Computed values

| Formula | System | Method | Remark | Result |
|---|---|---|---|---|
| reaction Ru(acac)3* → Ru(acac)2* + acac* on Al-terminated RuAl(100) precovered with 1.9 CH3CH(CH2)CH3 per nm² | 1.61 nm² cell, acac: acetylacetonate | harmonic transition-state theory on optB88-vdW//rev-vdW-DF2 | the same calculation in rev-vdW-DF2 missed its lab check on clean surfaces' barriers; a lower path may have been missed; no saddle, and the path may rise further; may be too fast, as any rise to the separated fragments isn't counted | log10 of the forward rate constant in s⁻¹ at 200 °C 4.3; log10 of the forward rate constant in s⁻¹ at 300 °C 5.9; log10 of the forward rate constant in s⁻¹ at 400 °C 7.1 |
| the reaction Ta(N(CH3)2)5(NH2)* + H* → Ta(N(CH3)2)4(NH2)* + HN(CH3)2* on N-terminated ε-TaN(10-11) | - | harmonic transition-state theory on optB88-vdW//rev-vdW-DF2 | the same calculation in rev-vdW-DF2 missed its lab check on barriers; only an estimate, as no saddle converged | lg(k_f/s⁻¹) at 200 °C, site-normalised, unit coverages 9.8; lg(k_f/s⁻¹) at 300 °C, site-normalised, unit coverages 10.6; lg(k_f/s⁻¹) at 400 °C, site-normalised, unit coverages 11.2; log10 k_b (s⁻¹ per site, unit coverages) at 300 °C -5.1 |
| the reaction SiH3CH3* → CH3* + SiH3* on Si-terminated Mo3Si(110) precovered with 3.7 PF3 per nm² | 1.35 nm² cell | harmonic transition-state theory on rev-vdW-DF2 | this method missed its lab check on clean surfaces' barriers; the layer rearranges into a higher form than its reference, and a lower one may exist | log10 of the forward rate constant in s⁻¹ at 200 °C 0.7; log10 of the forward rate constant in s⁻¹ at 300 °C 2.8; log10 of the forward rate constant in s⁻¹ at 400 °C 4.2; log10 k_b (s⁻¹ per site, unit coverages) at 300 °C 5.1; log10 of the reactive sticking coefficient at 300 °C, neglecting site blocking by the layer -6.7 |
| reaction MoH2(EtCp)2* + O* → MoH2(cyclo[C(CHCH3)CHCHCHCH])(EtCp)* + OH* on Mo(110) precovered with 9.1 O per nm² | cell cross-section 1.75 nm^2 | harmonic transition-state theory on RPBE//rev-vdW-DF2 | an adsorbate's ring lies on the surface, and has nearly left its metal; a lower minimum lies just before the saddle; may be too fast, as any rise to the separated fragments isn't counted | lg(k_f/s⁻¹) at 200 °C, site-normalised, unit coverages -5.7; lg(k_f/s⁻¹) at 300 °C, site-normalised, unit coverages -2.7; lg(k_f/s⁻¹) at 400 °C, site-normalised, unit coverages -0.6 |
| the reaction SiF2I* → SiFI* + F* on Co/Si-terminated CoSi2(110) | - | harmonic transition-state theory on RPBE//rev-vdW-DF2 | - | log10 of the forward rate constant in s⁻¹ at 200 °C 3.2; log10 of the forward rate constant in s⁻¹ at 300 °C 4.9; log10 of the forward rate constant in s⁻¹ at 400 °C 6.1; log10 k_b (s⁻¹ per site, unit coverages) at 300 °C 9.5 |
| the reaction Zr(Cp)* → Zr(cyclo[CCHCHCHCH])* + H* on Al-terminated D023-ZrAl3(110) | - | harmonic transition-state theory on optB88-vdW//rev-vdW-DF2 | the same calculation in rev-vdW-DF2 missed its lab check on barriers | log10 of the forward rate constant in s⁻¹ at 200 °C -5.4; log10 of the forward rate constant in s⁻¹ at 300 °C -2.3; log10 of the forward rate constant in s⁻¹ at 400 °C -0.1; log10 k_b (s⁻¹ per site, unit coverages) at 300 °C 2.4 |
| reaction Rh(cyclo[CCH2CH2CHCHCH2CH2CH])(acac)* → Rh(acac)* + cyclo[CCH2CH2CHCHCH2CH2CH]* on Rh(100) | acac: acetylacetonate | harmonic transition-state theory on r2SCAN+rVV10//rev-vdW-DF2 | the same calculation in rev-vdW-DF2 missed its lab check on barriers; a much lower path may exist; DFT didn't follow the whole path | log10 of the forward rate constant in s⁻¹ at 200 °C -0.7; log10 of the forward rate constant in s⁻¹ at 300 °C 1.9; log10 of the forward rate constant in s⁻¹ at 400 °C 3.7; log10 k_b (s⁻¹ per site, unit coverages) at 300 °C 2.6 |
| SiH₃Cl* → SiH₂Cl* + H* reaction on CO-precovered (6.2 CO/nm²) RuSi(110) of CsCl type with Ru/Si termination | cell cross-section 0.97 nm^2 | harmonic transition-state theory on r2SCAN+rVV10//rev-vdW-DF2 | the same calculation in rev-vdW-DF2 missed its lab check on clean surfaces' barriers; it may split as it lands | log10 of the forward rate constant in s⁻¹ at 200 °C 6.3; log10 of the forward rate constant in s⁻¹ at 300 °C 7.5; log10 of the forward rate constant in s⁻¹ at 400 °C 8.3 |
| the reaction MoF5* + SiI3* → MoF4* + SiFI3* on Mo/Si-terminated tetragonal MoSi2(110) | - | harmonic transition-state theory on optB88-vdW//rev-vdW-DF2 | the same calculation in rev-vdW-DF2 missed its lab check on barriers; only an estimate, as no saddle converged; further bonds break past the saddle | lg(k_f/s⁻¹) at 200 °C, site-normalised, unit coverages 5.0; lg(k_f/s⁻¹) at 300 °C, site-normalised, unit coverages 6.5; lg(k_f/s⁻¹) at 400 °C, site-normalised, unit coverages 7.5; log10 k_b (s⁻¹ per site, unit coverages) at 300 °C -1.8 |
| reaction Ir(C2H4)2(acac)* → Ir(C2H4)(acac)* + C2H4* on Ir(111) precovered with 5.6 NH per nm² | 1.61 nm² cell, acac: acetylacetonate | harmonic transition-state theory on r2SCAN+rVV10//rev-vdW-DF2 | the same calculation in rev-vdW-DF2 missed its lab check on clean surfaces' barriers; the layer has a lower arrangement that the search missed; the layer rearranges into a higher form than its reference, and a lower one may exist; the search may have missed a lower arrangement of the layer; may be too fast, as any rise to the separated fragments isn't counted | log10 of the forward rate constant in s⁻¹ at 200 °C 2.8; log10 of the forward rate constant in s⁻¹ at 300 °C 4.9; log10 of the forward rate constant in s⁻¹ at 400 °C 6.4 |
| Mo(NH₂)(HI)I₂* → Mo(NH₂)I₂* + HI* on the Mo/N-terminated β-Mo₂N(001) surface | - | harmonic transition-state theory on optB88-vdW//rev-vdW-DF2 | the same calculation in rev-vdW-DF2 missed its lab check on barriers; close to its periodic image, so may depend on the cell's size | log10 of the forward rate constant in s⁻¹ at 200 °C 10.3; log10 of the forward rate constant in s⁻¹ at 300 °C 10.8; log10 of the forward rate constant in s⁻¹ at 400 °C 11.2 |
| SiHCl₃* scission to SiHCl₂* + Cl* over Ni-terminated δ-phase Ni₂Si (100) (lattice axes b < a < c) carrying 2.9 preadsorbed CH₂CHCH₂ per nm² | cell cross-section 1.05 nm^2 | harmonic transition-state theory on r2SCAN+rVV10//rev-vdW-DF2 | the same calculation in rev-vdW-DF2 missed its lab check on clean surfaces' barriers; the layer rearranges into a higher form than its reference, and a lower one may exist; a pose with a barely broken bond is lower; an adsorbed state may be short-lived; the barrier may be too high, as the path starts above the reactants' lowest state | log10 of the forward rate constant in s⁻¹ at 200 °C 8.9; log10 of the forward rate constant in s⁻¹ at 300 °C 9.5; log10 of the forward rate constant in s⁻¹ at 400 °C 10.0 |
| *CH₃CHCHC → *CH₂CHCHC + *H over Pt(111) | - | harmonic transition-state theory on r2SCAN+rVV10//rev-vdW-DF2 | the same calculation in rev-vdW-DF2 missed its lab check on barriers; the barrier may be too low, as DFT didn't follow the whole path | log10 of the forward rate constant in s⁻¹ at 200 °C 5.8; log10 of the forward rate constant in s⁻¹ at 300 °C 7.1; log10 of the forward rate constant in s⁻¹ at 400 °C 8.0; log10 k_b (s⁻¹ per site, unit coverages) at 300 °C 4.4 |
| CH₃C(CH₂)N* dissociating to CH₃C(CH)N* + H* on Al/Cu-terminated θ-CuAl₂(101) | - | harmonic transition-state theory on optB88-vdW//rev-vdW-DF2 | the same calculation in rev-vdW-DF2 missed its lab check on barriers; the surface itself rearranges | log10 of the forward rate constant in s⁻¹ at 200 °C 3.2; log10 of the forward rate constant in s⁻¹ at 300 °C 4.9; log10 of the forward rate constant in s⁻¹ at 400 °C 6.0; log10 k_b (s⁻¹ per site, unit coverages) at 300 °C 2.7 |
| TaF₅* → TaF₄* + F* over Al-terminated Al₃Ta(110) in the presence of 3.6 CH₃CH(CH₂)CH₃ per nm² | cell cross-section 1.4 nm^2 | harmonic transition-state theory on optB88-vdW//rev-vdW-DF2 | the same calculation in rev-vdW-DF2 missed its lab check on clean surfaces' barriers; the layer rearranges into a higher form than its reference, and a lower one may exist; an adsorbed state may be short-lived; may be too fast, as any rise to the separated fragments isn't counted | log10 of the forward rate constant in s⁻¹ at 200 °C 11.7; log10 of the forward rate constant in s⁻¹ at 300 °C 11.9; log10 of the forward rate constant in s⁻¹ at 400 °C 12.0 |
| the reaction Si(CH3)2(OCH(CH2N(CH3)2)(CH3))* → Si(CH3)(OCH(CH2N(CH3)2)(CH3))* + CH3* on Ni(111) | - | harmonic transition-state theory on RPBE//rev-vdW-DF2 | - | log10 of the forward rate constant in s⁻¹ at 200 °C 5.3; log10 of the forward rate constant in s⁻¹ at 300 °C 6.6; log10 of the forward rate constant in s⁻¹ at 400 °C 7.5; log10 k_b (s⁻¹ per site, unit coverages) at 300 °C 6.0 |
| SiBr₃Cl* → SiBr₂Cl* + Br* on Si-terminated HfSi(210) (b < c < a) | - | harmonic transition-state theory on r2SCAN+rVV10//rev-vdW-DF2 | the same calculation in rev-vdW-DF2 missed its lab check on barriers | log10 of the forward rate constant in s⁻¹ at 200 °C 10.7; log10 of the forward rate constant in s⁻¹ at 300 °C 11.0; log10 of the forward rate constant in s⁻¹ at 400 °C 11.3; log10 k_b (s⁻¹ per site, unit coverages) at 300 °C -10.3; log10 of the reactive sticking coefficient at 300 °C 0.0 |
| the reaction Ru(Me-amd)2(CO)2* → Ru(CH3NC(CH3)NCH2)(Me-amd)(CO)2* + H* on Ru(0001) precovered with 1.9 Me-amd per nm² | 1.59 nm² cell, Me-amd: N,N'-dimethylacetamidinate | harmonic transition-state theory on r2SCAN+rVV10//rev-vdW-DF2 | the same calculation in rev-vdW-DF2 missed its lab check on clean surfaces' barriers; may be too fast, as any rise to the separated fragments isn't counted | log10 of the forward rate constant in s⁻¹ at 200 °C 9.3; log10 of the forward rate constant in s⁻¹ at 300 °C 10.0; log10 of the forward rate constant in s⁻¹ at 400 °C 10.4; log10 of the reactive sticking coefficient at 300 °C, neglecting site blocking by the layer 0.0 |
| reaction Pt(CH3)2(CO)2* → Pt(CH3)2(CO)* + CO* on Si-terminated PtSi(011) (axes b < a < c) precovered with 2.5 H per nm² | cell cross-section 1.58 nm^2 | harmonic transition-state theory on rev-vdW-DF2 | this method missed its lab check on clean surfaces' barriers; it may split as it lands; only an estimate, as no saddle converged; may be too fast, as any rise to the separated fragments isn't counted | log10 of the forward rate constant in s⁻¹ at 200 °C 8.6; log10 of the forward rate constant in s⁻¹ at 300 °C 9.3; log10 of the forward rate constant in s⁻¹ at 400 °C 9.8 |
| the reaction AlCl3* + NiCl2* → AlCl4* + NiCl* on Al-terminated NiAl(100) | - | harmonic transition-state theory on rev-vdW-DF2 | this method missed its lab check on barriers; close to its periodic image, so may depend on the cell's size | lg(k_f/s⁻¹) at 200 °C, site-normalised, unit coverages 4.5; lg(k_f/s⁻¹) at 300 °C, site-normalised, unit coverages 5.9; lg(k_f/s⁻¹) at 400 °C, site-normalised, unit coverages 6.9; log10 k_b (s⁻¹ per site, unit coverages) at 300 °C 8.1 |
| reaction H2* → 2 H* on Al-terminated γ-TiAl(110) precovered with 11.0 Cl per nm² | cell cross-section 1.37 nm^2 | harmonic transition-state theory on optB88-vdW//rev-vdW-DF2 | the same calculation in rev-vdW-DF2 missed its lab check on clean surfaces' barriers; the surface itself rearranges; the layer rearranges into a lower form than its reference; the layer has a lower arrangement that the search missed; the barrier may be too high, as the path starts above the reactants' lowest state; counts from the reactant's rearranged layer; the top may be too high, as its layer is in a higher form than the reactant's; may include a further rebuilding of the surface; the layer is metastable; the saddle is mainly another motion than the bond's breaking | log10 of the forward rate constant in s⁻¹ at 200 °C -8.5; log10 of the forward rate constant in s⁻¹ at 300 °C -5.2; log10 of the forward rate constant in s⁻¹ at 400 °C -2.9 |
| decomposition of C₂H₅* into CH₃CH* and H* over Si/Ti-terminated TiSi₂(131) in the C54 phase (lattice constants ordered a < b < c) | - | harmonic transition-state theory on rev-vdW-DF2 | this method missed its lab check on barriers | log10 of the forward rate constant in s⁻¹ at 200 °C 6.7; log10 of the forward rate constant in s⁻¹ at 300 °C 7.8; log10 of the forward rate constant in s⁻¹ at 400 °C 8.5; log10 k_b (s⁻¹ per site, unit coverages) at 300 °C 5.7 |
| reaction NH* → H* + N* on Al/Co-terminated CoAl(110) precovered with 14.3 Al per nm² | cell cross-section 0.91 nm^2 | harmonic transition-state theory on RPBE//rev-vdW-DF2 | - | log10 of the forward rate constant in s⁻¹ at 200 °C -3.3; log10 of the forward rate constant in s⁻¹ at 300 °C -0.4; log10 of the forward rate constant in s⁻¹ at 400 °C 1.7 |
| reaction SiH3CH3* → CH3* + SiH3* on Si-terminated MnP-type RhSi(011) (axes b < a < c) precovered with 10.1 F per nm² | cell cross-section 1.58 nm^2 | harmonic transition-state theory on RPBE//rev-vdW-DF2 | the surface itself rearranges; the layer rearranges into a lower form than its reference; the layer has a lower arrangement that the search missed; the saddle has no imaginary mode on a rigid slab; counts from the reactant's rearranged layer; the top may be too high, as its layer is in a higher form than the reactant's; may include a further rebuilding of the surface; the reactant is unbound in this method, so this means little | log10 of the forward rate constant in s⁻¹ at 200 °C -8.8; log10 of the forward rate constant in s⁻¹ at 300 °C -5.3; log10 of the forward rate constant in s⁻¹ at 400 °C -2.8 |
| reaction Co(acac)2* → Co(CH3C(O)CHC(CH2)O)(acac)* + H* on Co/Si-terminated CoSi(100) precovered with 20.5 Co per nm² | 1.56 nm² cell, acac: acetylacetonate | harmonic transition-state theory on optB88-vdW//rev-vdW-DF2 | the same calculation in rev-vdW-DF2 missed its lab check on clean surfaces' barriers; may be too fast, as any rise to the separated fragments isn't counted | log10 of the forward rate constant in s⁻¹ at 200 °C 8.3; log10 of the forward rate constant in s⁻¹ at 300 °C 8.9; log10 of the forward rate constant in s⁻¹ at 400 °C 9.4; log10 of the reactive sticking coefficient at 300 °C 0.0 |
| decomposition of WO₂Cl₂* to WOCl₂* + O* over silicon-terminated tetragonal WSi₂(112) with preadsorbed iodine (5.6 atoms/nm²) | cell cross-section 1.24 nm^2 | harmonic transition-state theory on optB88-vdW//rev-vdW-DF2 | the same calculation in rev-vdW-DF2 missed its lab check on clean surfaces' barriers; the surface itself rearranges; the layer rearranges into a lower form than its reference; an adsorbed state may be short-lived; counts from the reactant's rearranged layer; the top may be too high, as its layer is in a higher form than the reactant's; may include a further rebuilding of the surface; may be too fast, as any rise to the separated fragments isn't counted | log10 of the forward rate constant in s⁻¹ at 200 °C 5.9; log10 of the forward rate constant in s⁻¹ at 300 °C 7.1; log10 of the forward rate constant in s⁻¹ at 400 °C 8.0 |
| reaction Hf(CH3)(NH2)Cp2* → Hf(CH3)Cp2* + NH2* on Hf/N-terminated HfN(100) | - | harmonic transition-state theory on rev-vdW-DF2 | this method missed its lab check on barriers | log10 of the forward rate constant in s⁻¹ at 200 °C 4.7; log10 of the forward rate constant in s⁻¹ at 300 °C 6.2; log10 of the forward rate constant in s⁻¹ at 400 °C 7.3; log10 k_b (s⁻¹ per site, unit coverages) at 300 °C 10.3 |
| the reaction Si2H6* + Cl* → SiH3SiH2* + HCl* on Si-terminated NiSi2(111) precovered with 8.7 Cl per nm² | 1.15 nm² cell | harmonic transition-state theory on optB88-vdW//rev-vdW-DF2 | the same calculation in rev-vdW-DF2 missed its lab check on clean surfaces' barriers; the surface itself rearranges; the layer rearranges into a higher form than its reference, and a lower one may exist; the barrier may be too high, as the path starts above the reactants' lowest state; a lower path, on which other bonds change too, may exist | lg(k_f/s⁻¹) at 200 °C, site-normalised, unit coverages -17.5; lg(k_f/s⁻¹) at 300 °C, site-normalised, unit coverages -12.6; lg(k_f/s⁻¹) at 400 °C, site-normalised, unit coverages -9.1; log10 k_b (s⁻¹ per site, unit coverages) at 300 °C -6.7 |
| CH₃(ads) → CH₂(ads) + H(ads) on Al/Cu-terminated η2-CuAl(001) in the b < c < a axis setting | - | harmonic transition-state theory on RPBE//rev-vdW-DF2 | - | log10 of the forward rate constant in s⁻¹ at 200 °C -6.2; log10 of the forward rate constant in s⁻¹ at 300 °C -3.0; log10 of the forward rate constant in s⁻¹ at 400 °C -0.8; log10 k_b (s⁻¹ per site, unit coverages) at 300 °C 2.2 |
| the reaction SiCl4* → SiCl3* + Cl* on Si-terminated NbSi2(10-12) precovered with 3.3 N(CH3)2 per nm² | 1.53 nm² cell | harmonic transition-state theory on rev-vdW-DF2 | this method missed its lab check on clean surfaces' barriers; the search may have missed a lower arrangement of the layer; may be too fast, as any rise to the separated fragments isn't counted | log10 of the forward rate constant in s⁻¹ at 200 °C 2.4; log10 of the forward rate constant in s⁻¹ at 300 °C 4.1; log10 of the forward rate constant in s⁻¹ at 400 °C 5.3; log10 of the reactive sticking coefficient at 300 °C, neglecting site blocking by the layer -8.0 |
| reaction Si3H8* → SiH3SiH2* + SiH3* on Ni/Si-terminated NiSi(111) precovered with 1.9 Me-amd per nm² | 1.54 nm² cell, Me-amd: N,N'-dimethylacetamidinate | harmonic transition-state theory on r2SCAN+rVV10//rev-vdW-DF2 | the same calculation in rev-vdW-DF2 missed its lab check on clean surfaces' barriers; the layer rearranges into a higher form than its reference, and a lower one may exist; an adsorbed state may be short-lived; it may split as it lands; the search may have missed a lower arrangement of the layer; the barrier may be far too high, as the top wasn't joined to the reactant; no saddle, as the path falls straight to the products | log10 of the forward rate constant in s⁻¹ at 200 °C 6.5; log10 of the forward rate constant in s⁻¹ at 300 °C 7.4; log10 of the forward rate constant in s⁻¹ at 400 °C 8.0 |